harmonic transition-state theory on optB88-vdW//rev-vdW-DF2 gives the reaction cyclo[C(CH2CH3)(SiH3)CHCHCHCH]* → cyclo[C(CH2CH3)(SiH2)CHCHCHCH]* + H* on Ni/Si-terminated NiSi(010) (axes b < a < c) (remark: the same calculation in rev-vdW-DF2 missed its lab check on barriers) a log10 k$_{fwd}$ (s⁻¹) at 200 °C of 12.6, a log10 k$_{fwd}$ (s⁻¹) at 300 °C of 12.8, a log10 k$_{fwd}$ (s⁻¹) at 400 °C of 12.8, a lg(k$_{rev}$/s⁻¹) at 300 °C, site-normalised, unit coverages of 8.2 and a log10 of the reactive sticking probability at 300 °C of 0.0.